First-principles data

According to DFT-PBEsol, monoclinic Hf₂TiSiO₈ in P2/m (P = 3 GPa) has a computed VBM–CBM gap of 2.15 eV.

At the PBEsol+SOC level, hexagonal HfTiP (hafnium titanium phosphide) in P6̄2m shows a computed VBM–CBM gap of 0.00 eV.

According to DFT (LDA), trigonal intermetallic MnCo₃Ga₂ in P3̄m1 has a computed VBM–CBM gap of 0.00 eV.

According to hybrid DFT (HSE06), orthorhombic MgSb₂ (magnesium antimonide) in Cmce (remark: doubtful: it includes the strain energy of another functional's geometry) has a formation energy per atom of -0.19 eV per atom.

According to EAM (force field), tetragonal intermetallic Ti₃Mo₄ in I4/mmm (biaxially strained by -1.6% in the (001) plane) has an average volume per atom of 16.1 Å³/atom.

At the DFT-PBEsol level, orthorhombic intermetallic BaAgInGa₂ in Imm2 shows a formation energy per atom of -0.39 eV per atom.

According to DFT-PBEsol, tetragonal Rb₃NiO₂ (rubidium nickel oxide) in P4₂/mnm (under uniaxial strain of +2.25% in the [110] direction) has a magnetic moment per atom of 0.17 μB per atom.

At the DFT (r2SCAN) level, rhombohedral intermetallic Zr₂VNi₃ in R3̄m shows an average volume per atom of 14.5 Å³/atom.